Simulation summary

Calculations on HfO8Ti2W in Pmm2 (-1.5% (001) biaxial strain) with LDA yield an electronic DOS in a window of about ±0.4 eV centered on the Fermi energy of 0.135 states/eV per atom.

With vdW-DF2, we obtain for Au5Cu3Sn8 in P2/m an electronic DOS in a window of about ±0.4 eV centered on the Fermi energy of 0.450 states/eV per atom.

With PBE, we obtain for As4Mg7Mn in P-42m (with the lattice vectors of Li7MnAs4) an electronic DOS in a window of about ±0.4 eV centered on the Fermi energy of 0.472 states/eV per atom, a spin polarization ratio near the Fermi energy of -47.95 % and a maximum local spin moment of 2.582 μB.

Calculations on HgIn2Mg2Si in Pm with LDA yield an electronic DOS in a window of about ±0.4 eV centered on the Fermi energy of 0.348 states/eV per atom.

Calculations on As6BiNi8Sb in Fmm2 (-3% [001] uniaxial strain) with LDA yield an electronic DOS in a window of about ±0.4 eV centered on the Fermi energy of 0.609 states/eV per atom.

Calculations on MgNi4S6 in R-3 (-0.5% [0001] uniaxial strain) with r2SCAN yield an electronic DOS in a window of about ±0.4 eV centered on the Fermi energy of 0.580 states/eV per atom, a strain energy Es of 0.176 meV per atom and a uniaxial stress σ (positive in tension) of -0.663 GPa.

With WC, we obtain for MgMn4S6 in R-3 (-3.6% (0001) biaxial strain) an electronic DOS in a window of about ±0.4 eV centered on the Fermi energy of 0.614 states/eV per atom, a spin polarization ratio near the Fermi energy of 0.57 % and a maximum local spin moment of 2.655 μB.

With r2SCAN, we obtain for HfMoN2 in P-6 an electronic DOS in a window of about ±0.4 eV centered on the Fermi energy of 0.186 states/eV per atom.

Calculations on GeNiPdSi in Pm (under an applied pressure of 6 GPa) with r2SCAN+rVV10 yield an electronic DOS in a window of about ±0.4 eV centered on the Fermi energy of 0.258 states/eV per atom.

Calculations on Hf3O8W in Pmmm (+3% (001) biaxial strain) with r2SCAN (remark: doubtful: the average over energy may be far from the value at the Fermi level itself, and can even change the other way) yield an electronic DOS in a window of about ±0.4 eV centered on the Fermi energy of 0.419 states/eV per atom.

Calculations on Ru6Ta5Ti in P2/m (-3% (010) biaxial strain) with r2SCAN yield an electronic DOS in a window of about ±0.4 eV centered on the Fermi energy of 0.559 states/eV per atom, a strain energy Es of 39.89 meV per atom and an average in-plane stress (tensile positive) of -14.27 GPa.

With PBEsol, we obtain for CuMnSb in I-4m2 (+3% axial strain along [110] at fixed cross-section) an electronic DOS in a window of about ±0.4 eV centered on the Fermi energy of 0.392 states/eV per atom, a maximum local spin moment of 3.882 μB, a strain energy Es of 5.122 meV per atom and a uniaxial stress σ (positive in tension) of 3.178 GPa. Experimentally, unstrained CuMnSb (cubic, F-43m) has an ordered moment of 3.9 μB (for Mn, 4.2 K).

Calculations on In4GaAs3N8 in P3m1 with PBEsol yield an electronic DOS in a window of about ±0.4 eV centered on the Fermi energy of 0.124 states/eV per atom.

Calculations on NbO8TiV2 in Pmmm (under an applied pressure of 20 GPa) with r2SCAN yield an electronic DOS in a window of about ±0.4 eV centered on the Fermi energy of 0.361 states/eV per atom, a spin polarization ratio near the Fermi energy of 86.09 % and a maximum local spin moment of 1.383 μB.

Calculations on C3N5Nb6Zr2 in P3m1 with PBE yield an electronic DOS in a window of about ±0.4 eV centered on the Fermi energy of 0.513 states/eV per atom.

With r2SCAN, we obtain for C3SiV4 in P6_3/mmc an electronic DOS in a window of about ±0.4 eV centered on the Fermi energy of 0.575 states/eV per atom, a G_VRH of 158.6 GPa, an E_VRH of 393.8 GPa, an elastic modulus C11 of 445.4 GPa, an elastic modulus C12 of 158.3 GPa and an elastic modulus C13 of 165.6 GPa.

With PBE+D3, we obtain for rhombohedral Bi in R-3m (remark: doubtful) an electronic DOS in a window of about ±0.4 eV centered on the Fermi energy of 0.179 states/eV per atom.

Calculations on Ni4P3S5 in R3 with SCAN yield an electronic DOS in a window of about ±0.4 eV centered on the Fermi energy of 0.541 states/eV per atom.

Calculations on Ge8Pb3Si5 in Pmm2 (with the lattice vectors of Sn3Si5Ge8) with PW91 yield an electronic DOS in a window of about ±0.4 eV centered on the Fermi energy of 0.125 states/eV per atom.

With PBE+D3(BJ), we obtain for Au8S3Se4Te in P3m1 (remark: doubtful) an electronic DOS in a window of about ±0.4 eV centered on the Fermi energy of 0.352 states/eV per atom.

Calculations on Al8Co4Sc in I4/mmm (ε_biax = +1.6% in the (110) plane, all other strains zero) with PBEsol yield an electronic DOS in a window of about ±0.4 eV centered on the Fermi energy of 0.663 states/eV per atom, a strain energy Es of 7.002 meV per atom and an average in-plane stress (tensile positive) of 5.068 GPa.

With LDA, we obtain for V6PN2 in P312 (remark: doubtful: the average over energy may be far from the value at the Fermi level itself, and can even change the other way) an electronic DOS in a window of about ±0.4 eV centered on the Fermi energy of 0.714 states/eV per atom.

Calculations on CaMnO2S in P4/mmm with revTPSS yield an electronic DOS in a window of about ±0.4 eV centered on the Fermi energy of 0.251 states/eV per atom and a maximum local spin moment of 2.403 μB.

Calculations on MoS3 in Imma with PBEsol yield an electronic DOS in a window of about ±0.4 eV centered on the Fermi energy of 0.630 states/eV per atom.

With r2SCAN, we obtain for PdPtSi in F-43m an electronic DOS in a window of about ±0.4 eV centered on the Fermi energy of 0.396 states/eV per atom.

With LDA, we obtain for O10Sr4V3 in I4/mmm (+1% (001) biaxial strain) an electronic DOS in a window of about ±0.4 eV centered on the Fermi energy of 0.352 states/eV per atom, a spin polarization ratio near the Fermi energy of 14.94 % and a maximum local spin moment of 0.261 μB.

Calculations on CoNi2RuSi8 in Cm ([100], [010] shear strain component = +3.6%) with PBE yield an electronic DOS in a window of about ±0.4 eV centered on the Fermi energy of 0.291 states/eV per atom, a strain energy Es of 2.357 meV per atom and a shearing stress (τ) of 1.550 GPa.

With LDA, we obtain for AlAs6B5 in Amm2 (under an applied pressure of 0.5 GPa) (remark: doubtful) an electronic DOS in a window of about ±0.4 eV centered on the Fermi energy of 0.074 states/eV per atom.

Calculations on Nb3Si3W2 in P6_3/mcm (with the lattice vectors of Zr3W2Si3) with optB88-vdW yield an electronic DOS in a window of about ±0.4 eV centered on the Fermi energy of 0.774 states/eV per atom.

Calculations on Mo6TlSe8 in R-3 with SCAN yield an electronic DOS in a window of about ±0.4 eV centered on the Fermi energy of 0.452 states/eV per atom.

Calculations on Al4W in Cm (-0.5% [001] uniaxial strain) with PBE yield an electronic DOS in a window of about ±0.4 eV centered on the Fermi energy of 0.279 states/eV per atom.

Calculations on GeSi7C7Sn in P3m1 (+1% uniaxial strain along [0001]) with PBEsol yield an electronic DOS in a window of about ±0.4 eV centered on the Fermi energy of 0.146 states/eV per atom, a strain energy Es of 1.508 meV per atom and a uniaxial stress σ (positive in tension) of 3.990 GPa.